Computed values

[r²SCAN with a full core hole] amorphous In-Zn oxide (In:Zn = 1:2), O atom (neighbours Zn at 1.99 Å (which has 4 O), In at 2.09 Å (5 O), In at 2.18 Å (6 O)), defect-free, quenched sample 1, 1 eV broadening, energy scale calibrated to ZnO's measured peak (remark: such values missed their lab check; a learned potential made the glass): O K-edge onset energy (σ = 0.25 Mb) = 531.27 eV, O K-edge XAS centroid (528–548 eV) = 538.18 eV, O K-edge XANES peak energy (peak 1 of 2) = 533.1 eV, O K-edge absorption peak energy (2nd of 2 peaks) = 538.7 eV
[DFT (PBEsol)] 2H-MoS2 (space group P63/mmc), O substituting for S neighboring Nb substituting for Mo, 2H polytype, at the measured lattice, charge -1, Cs symmetry, local vibrational mode: the highest of 4: harmonic wavenumber = 538 cm-1
[r²SCAN+rVV10] Ru on B's site in free-standing monolayer h-BN (remark: such values missed their lab check): ε(1+/0) − E_v = 0.22 eV, ε(+1/0) − E_vac = -5.82 eV, ε(0/1-) − E_v = 3.57 eV, ε(0/-1) − E_vac = -2.47 eV
[r²SCAN + T-matrix and Boltzmann transport] rutile SnO2, P substituting for O, q = +3, P relaxed off-site to a vacancy–interstitial-like geometry, no electron–phonon scattering, isotropic average (remark: this method missed its lab check on dopants that give free carriers; the defect's scattering is probably a little low): defect density required to reduce the lattice thermal conductivity by 10% at 300 K = 5.2e+18 per cm³, defect density required to reduce the lattice thermal conductivity by 50% at 300 K = 7e+19 per cm³
[HISS] beta-Si3N4, N monovacancy neighboring Hf substituting for Si, N site, CN = 3 (Si), d_avg = 1.74 Å, M = 0 μB (q = -1), 1 μB (q = -2), metastable at q = -1 (remark: this method missed its lab check): ε(1-/2-) − E_v = 5.19 eV, E_c − ε(1-/2-) = 1.43 eV
[r²SCAN + T-matrix and Boltzmann transport] zinc-blende GaAs (space group F-43m), interstitial Ta, charge +2, 3 unpaired electrons, no free-carrier scattering, 1e20 defects/cm³ (remark: this method missed its lab check on dopants that give free carriers; the defect's scattering is probably a little low; leaves out scattering by the defect's spin or reorientation): lattice contribution to the thermal conductivity at 200 K = 28.0 W m-1 K-1, lattice contribution to the thermal conductivity at 400 K = 17.0 W m-1 K-1, lattice contribution to the thermal conductivity at 600 K = 12.4 W m-1 K-1
[PBEsol (partly with r²SCAN force constants) + T-matrix and Boltzmann transport] beta-SiC, Cr substituting for C, q = +2, spin moment 2 μB, Cr relaxed off-site into an interstitial-vacancy-like configuration, defect density 1e20 cm⁻³, without phonon-carrier scattering (remark: the same calculation in r2SCAN missed its lab check on dopants that give free carriers; the defect's scattering is probably a little low; leaves out scattering by the defect's spin or reorientation; from a small supercell, whose images affect the defect strongly; the force constants are rough; sensitive to a small gap between the defect's levels): mean phonon relaxation rate due to defect scattering at 2 THz = 3.6 ns⁻¹, mean phonon relaxation rate due to defect scattering at 3 THz = 340 ns⁻¹, mean phonon relaxation rate due to defect scattering at 4 THz = 72 ns⁻¹, mean phonon relaxation rate due to defect scattering at 6 THz = 260 ns⁻¹, mean phonon relaxation rate due to defect scattering at 8 THz = 240 ns⁻¹, mean phonon relaxation rate due to defect scattering at 12 THz = 220 ns⁻¹
[LAK with a full core hole on r²SCAN geometries] a-InGaZnO4 (low density, 4.75 g/cc), O atom (neighbours Ga at 1.82 Å (which has 4 O), Zn at 1.88 Å (3 O), In at 2.54 Å (4 O); 3.37 Å from the defect) at an O vacancy (charge 0; the missing O was bonded to 2 In and 1 Ga; nearest metals In at 1.5 Å, Ga at 1.9 Å, Zn at 3.0 Å, In at 3.1 Å and Ga at 3.4 Å) (remark: such values missed their lab check; a learned potential made the glass; includes a lasting rearrangement of the glass): O K-edge onset energy relative to that of the same atom in the defect-free cell = -0.69 eV, change in oxygen K-edge X-ray absorption centroid energy from that of the same atom without the defect = 0.03 eV
[r²SCAN+rVV10] polar orthorhombic (Pca21) Hf0.5Zr0.5O2 with Sr on 3.12% of the cation sites and Ta on 6.25% of the cation sites, stress-free, one quasi-random Zr15Hf14Ta2SrO64 cell, uniform polarization reversal through the tetragonal structure: average relative displacement of anions and cations on polarization reversal = 0.576 Å, effective charge per anion over the polarisation reversal path = -1.96 e
[r²SCAN on PBEsol geometries] Au (space group Fm-3m), interstitial helium atom at the 1/2⟨110⟩ edge dislocation, b = 1/2⟨110⟩, ξ ∥ ⟨112⟩, (111) glide plane, defect repeated periodically every 10.0 Å along the line (remark: this method missed its lab check in other metals): E_b to the dislocation, positive if attractive = 1.21 eV
[r2SCAN meta-GGA] near-interface Si dangling bond backed by three Si, HfO2 on Si(001), 0.7 Å into the Si from interface 2, the lower (001) face of Si against HfO2, total charge 0, reaction: Si• + HF → Si-F + H (remark: one path at one site in one model; a carrier stays in the bands, so the reacting atoms have another charge; not checked against measurements): asymptotic reaction energy (separated reactants to separated products) = -0.16 eV
[ωB97M-V/SMD//B3LYP-D4 with no outer waters] [Hf(C6H4O2)(H2O)6]²⁺(aq), dodecahedral, singlet, ligand bound by 2 phenolic O; ligand, in any protonation state: catecholate: lowest Wiberg bond order from Hf to the ligand's phenolic O = 0.66, highest Wiberg bond order from Hf to the ligand's phenolic O = 0.72, lowest Hf–H2O bond order (Wiberg) = 0.33, maximum hafnium–water bond order (Wiberg) = 0.39